Computed values

Within r2SCAN, Be1 O1 (P4_2/mnm, #136) (-2% isotropic strain within the (110) plane) is found to have an a-axis length of 4.591 Å, a cell parameter along the c axis of 2.632 Å, a volumetric mass density of 2.997 g/cm³, a ⟨d_NN⟩ of 1.594 Å, a min. O–1NN distance of 1.586 Å and a maximum distance from O to its first-shell neighbors of 1.662 Å. In experiments on unstrained Be1 O1 (rutile, P42/mnm), the density is 2.69 g/cm³ (high-temperature form, above about 2050 C). In experiments on unstrained Be1 O1 (β, P42/mnm), a = 4.75, c = 2.74 Å (high-temperature phase, prepared at 2100 C, X-ray diffraction). F4 Ni1 Zn1 (I-4, #82) was studied in PET-OMat-S (machine-learned potential), where its C11 equals 17.11 GPa, its C12 equals -2.00 GPa, its C13 equals 1.58 GPa, its C33 equals 6.29 GPa and its C44 equals 4.52 GPa. Within r2SCAN, Sc3Zr (Pm-3m) is found to have a DOS within ~0.2 eV of E_F of 1.566 states/eV per atom, a polarization-averaged intraband plasma energy of 2.635 eV and a mean ρ_0 × λ over crystal directions of 14.95 10⁻¹⁶ Ω m². Within PBEsol, Bi1 Rb1 Zn1 (P-6m2, #187) is found to have a heat of formation of -0.25 eV/atom. Within PET-MAD-S 1.6 (machine-learned potential), Be1 S4 Te1 Zn4 (R3m, #160) (under uniaxial strain of -3.6% in the [11-20] direction) is found to have a lowest zone-center optical phonon frequency (negative if imaginary) of 37.78 1/cm. Ag1 Al1 Ti2 (P4/mmm, #123) was studied in r2SCAN, where its a-axis length equals 3.939 Å, its cell parameter along the c axis equals 4.219 Å, its volumetric mass density equals 5.851 g/cm³ and its ⟨d_NN⟩ equals 2.785 Å. Within HSE06, Pb3Zn2Se5 (R3m) (on the lattice of Pb3Zn2S5) is found to have a calculated minimum direct band gap of 1.042 eV. K2 Pd1 Se2 (Cmc2_1, #36) was studied in r2SCAN (remark: without LO-TO splitting), where its top zone-centre optical mode equals 234 1/cm.